Calculated properties

TlAgCa2Cl6 in R3 was studied in r2SCAN+rVV10, where its Bader volume averaged over Tl sites equals 32.3 Å3, its Bader volume averaged over Ag sites equals 21.6 Å3, its Bader volume averaged over Ca sites equals 13.1 Å3 and its Bader volume averaged over Cl sites equals 32.2 Å3. Within r2SCAN+U, LiV(PO4)F in P-1 is found to have a Bader volume averaged over Li sites of 3.2 Å3, a Bader volume averaged over V sites of 7.8 Å3, a Bader volume averaged over P sites of 2.7 Å3, a Bader volume averaged over O sites of 15.1 Å3 and a Bader volume averaged over F sites of 13.0 Å3. Within r2SCAN+rVV10, Rb6SnBr8 in R-3, rhombohedral is found to have a Bader volume averaged over Rb sites of 28.3 Å3, a Bader volume averaged over Sn sites of 23.4 Å3 and a Bader volume averaged over Br sites of 42.9 Å3. Mg16MnAl12 in Cm, monoclinic was studied in r2SCAN, where its Bader volume averaged over Mg sites equals 8.0 Å3, its Bader volume averaged over Mn sites equals 25.8 Å3 and its Bader volume averaged over Al sites equals 34.0 Å3. Within r2SCAN, Sr2RhIr3Sb4 in P-4m2, tetragonal is found to have a Bader volume averaged over Sr sites of 18.4 Å3, a Bader volume averaged over Rh sites of 21.4 Å3, a Bader volume averaged over Ir sites of 25.3 Å3 and a Bader volume averaged over Sb sites of 21.9 Å3. Mg2InWO6 in P1 was studied in r2SCAN+U, where its Bader volume averaged over Mg sites equals 4.7 Å3, its Bader volume averaged over In sites equals 11.8 Å3, its Bader volume averaged over W sites equals 9.9 Å3 and its Bader volume averaged over O sites equals 13.4 Å3. YAg6In6 in Immm, orthorhombic was studied in r2SCAN, where its Bader volume averaged over Y sites equals 18.6 Å3, its Bader volume averaged over Ag sites equals 19.5 Å3 and its Bader volume averaged over In sites equals 22.5 Å3. K3Ac3SnS8 in R-3m, rhombohedral was studied in r2SCAN+rVV10, where its Bader volume averaged over K sites equals 21.9 Å3, its Bader volume averaged over Ac sites equals 25.5 Å3, its Bader volume averaged over Sn sites equals 15.7 Å3 and its Bader volume averaged over S sites equals 36.1 Å3. Zr6Pb2O in P4/mnc, tetragonal was studied in r2SCAN, where its Bader volume averaged over Zr sites equals 18.7 Å3, its Bader volume averaged over Pb sites equals 30.7 Å3 and its Bader volume averaged over O sites equals 10.8 Å3. Rb3LaAc2Te6 in C2/m was studied in r2SCAN+rVV10, where its Bader volume averaged over Rb sites equals 30.4 Å3, its Bader volume averaged over La sites equals 24.2 Å3, its Bader volume averaged over Ac sites equals 27.8 Å3 and its Bader volume averaged over Te sites equals 55.7 Å3. Within r2SCAN+rVV10, KSbSeS in P-1, triclinic is found to have a Bader volume averaged over K sites of 21.5 Å3, a Bader volume averaged over Sb sites of 28.2 Å3, a Bader volume averaged over Se sites of 38.2 Å3 and a Bader volume averaged over S sites of 33.9 Å3. Within r2SCAN+U, Zn2FeWO6 in P21/c, monoclinic is found to have a Bader volume averaged over Zn sites of 9.3 Å3, a Bader volume averaged over Fe sites of 9.7 Å3, a Bader volume averaged over W sites of 8.4 Å3 and a Bader volume averaged over O sites of 11.6 Å3. La2Pd2Pt6P in Amm2, orthorhombic was studied in r2SCAN, where its Bader volume averaged over La sites equals 19.9 Å3, its Bader volume averaged over Pd sites equals 16.8 Å3, its Bader volume averaged over Pt sites equals 19.7 Å3 and its Bader volume averaged over P sites equals 13.7 Å3. Within r2SCAN, CaCeF6 in Fm-3m, cubic is found to have a Bader volume averaged over Ca sites of 12.0 Å3, a Bader volume averaged over Ce sites of 15.9 Å3 and a Bader volume averaged over F sites of 18.4 Å3. Ni3Ga2Al in P4/mmm, tetragonal was studied in r2SCAN, where its Bader volume averaged over Ni sites equals 13.9 Å3, its Bader volume averaged over Ga sites equals 11.9 Å3 and its Bader volume averaged over Al sites equals 5.8 Å3. SrAgIrF6 in P-31c, trigonal was studied in r2SCAN, where its Bader volume averaged over Ag sites equals 19.7 Å3, its Bader volume averaged over Sr sites equals 17.2 Å3, its Bader volume averaged over Ir sites equals 14.4 Å3 and its Bader volume averaged over F sites equals 12.6 Å3. Within r2SCAN+U+rVV10, Cu(AsF6)2 in P-1, triclinic is found to have a Bader volume averaged over Cu sites of 8.8 Å3, a Bader volume averaged over As sites of 5.1 Å3 and a Bader volume averaged over F sites of 13.0 Å3. Within r2SCAN+rVV10, C8H9BO5 in P-1 is found to have a Bader volume averaged over C sites of 9.5 Å3, a Bader volume averaged over H sites of 5.0 Å3, a Bader volume averaged over B sites of 2.1 Å3 and a Bader volume averaged over O sites of 15.9 Å3. Within r2SCAN, HfPd3Au2 in Cmmm, orthorhombic is found to have a Bader volume averaged over Hf sites of 12.2 Å3, a Bader volume averaged over Pd sites of 16.3 Å3 and a Bader volume averaged over Au sites of 18.6 Å3. Within r2SCAN, ZrTaB4 in P6/mmm, hexagonal is found to have a Bader volume averaged over Zr sites of 11.8 Å3, a Bader volume averaged over Ta sites of 11.4 Å3 and a Bader volume averaged over B sites of 8.7 Å3. SrMo2O4(PO4)2 in P21/c, monoclinic was studied in r2SCAN, where its Bader volume averaged over Sr sites equals 17.8 Å3, its Bader volume averaged over Mo sites equals 8.9 Å3, its Bader volume averaged over P sites equals 2.7 Å3 and its Bader volume averaged over O sites equals 15.3 Å3. Within r2SCAN, YSc4Pt5 in P4/mmm, tetragonal is found to have a Bader volume averaged over Y sites of 14.6 Å3, a Bader volume averaged over Sc sites of 10.0 Å3 and a Bader volume averaged over Pt sites of 25.7 Å3. Within r2SCAN, Ir2TiGe in I4/mmm, tetragonal is found to have a Bader volume averaged over Ir sites of 18.1 Å3, a Bader volume averaged over Ti sites of 8.6 Å3 and a Bader volume averaged over Ge sites of 12.7 Å3. GdH3 in P63/mmc, hexagonal was studied in r2SCAN, where its Bader volume averaged over Gd sites equals 15.8 Å3 and its Bader volume averaged over H sites equals 8.1 Å3. Within r2SCAN, Pb2Ir2O7 pyrochlore is found to have a Bader volume averaged over Pb sites of 16.4 Å3, a Bader volume averaged over Ir sites of 12.4 Å3 and a Bader volume averaged over O sites of 11.1 Å3. Within r2SCAN, Rh5Ir2Zn in I4/mmm is found to have a Bader volume averaged over Rh sites of 14.2 Å3, a Bader volume averaged over Ir sites of 14.6 Å3 and a Bader volume averaged over Zn sites of 10.6 Å3. Within r2SCAN, (NH4)2In2B2P4O16(OH)2 in P-1, triclinic is found to have a Bader volume averaged over N sites of 15.2 Å3, a Bader volume averaged over H sites of 2.4 Å3, a Bader volume averaged over In sites of 11.4 Å3, a Bader volume averaged over B sites of 1.1 Å3, a Bader volume averaged over P sites of 2.8 Å3 and a Bader volume averaged over O sites of 15.7 Å3. Ag4As in I4/m, tetragonal was studied in r2SCAN, where its Bader volume averaged over Ag sites equals 17.1 Å3 and its Bader volume averaged over As sites equals 19.8 Å3. Within r2SCAN+rVV10, Na2InGa3I6 in C2/m is found to have a Bader volume averaged over Na sites of 10.4 Å3, a Bader volume averaged over In sites of 30.6 Å3, a Bader volume averaged over Ga sites of 25.0 Å3 and a Bader volume averaged over I sites of 49.5 Å3. Within r2SCAN, Fe3InGe2 in P6/mmm is found to have a Bader volume averaged over Fe sites of 12.2 Å3, a Bader volume averaged over In sites of 20.8 Å3 and a Bader volume averaged over Ge sites of 18.0 Å3. Co2NiPt3 in Cmmm, orthorhombic was studied in r2SCAN, where its Bader volume averaged over Co sites equals 9.9 Å3, its Bader volume averaged over Ni sites equals 10.1 Å3 and its Bader volume averaged over Pt sites equals 16.6 Å3. Li(NH3)At in P21, monoclinic was studied in r2SCAN+rVV10, where its Bader volume averaged over Li sites equals 4.0 Å3, its Bader volume averaged over N sites equals 19.8 Å3, its Bader volume averaged over H sites equals 4.5 Å3 and its Bader volume averaged over At sites equals 63.5 Å3.